formula	symmetry	case	method	remark	result
amorphous In-Ga-O with In:Ga = 2:1	-	O atom (bonded to 1 In and 3 Ga; 3.63 Å from the defect) at an O vacancy (charge 0; the missing O was bonded to 1 In and 2 Ga; nearest metals In at 1.8 Å, Ga at 1.8 Å, Ga at 2.7 Å, Ga at 3.0 Å and In at 3.6 Å)	r2SCAN	not checked against measurements; a learned potential made the glass; the structure isn't a minimum in HSE06; it may ionize in a larger cell; with the core hole its sign may differ	initial-state O 1s binding-energy shift (relative to its element's mean in the defect-free film) 0.16 eV; initial-state O 1s binding-energy shift (relative to the same atom without the defect) 0.16 eV
In_Cu in a-Cu50Ta50	-	avg. over sites	PBEsol on r²SCAN geometries	not checked against measurements; a learned potential made the glass; only 2 sites gave a value	substitution energy (against bulk In and bulk Cu) 0.58 eV
amorphous In-Ga-Zn-O (In:Ga:Zn = 1:3:6)	-	H atom (neighbours Zn at 1.65 Å (which has 3 O), Zn at 1.68 Å (3 O); nearest O at 2.76 and 2.85 Å) at an O vacancy holding one H (charge +1; as H on metal; the missing O was bonded to 1 In, 1 Ga and 2 Zn; nearest metals Zn at 1.9 Å, Zn at 2.0 Å, Ga at 2.4 Å, In at 2.4 Å and Zn at 2.9 Å)	LAK on r²SCAN geometries	such values missed their lab check, which had only other elements; a learned potential made the glass	quadrupole coupling C_Q of ²H 0.088 MHz; field-gradient asymmetry η 0.09
Ti2CN	I41/amd	F trapped at a vacancy of N, F next to 6 Ti, including the vacancy's formation, F taken from F2 gas, removed N referred to the pure element	RPBE on rescaled r²SCAN geometries	not checked against measurements	solution energy (without zero-point energy) -1.26 eV; solution energy (with zero-point energy from r2SCAN) -1.24 eV